DFT results

crystal & space group & functional & volumetric heat capacity at 298 K in the harmonic approximation (r2SCAN) [MJ/(m³·K)] \\
\hline
LiBaAs & P-6m2 & DFT-r2SCAN & 1.40 \\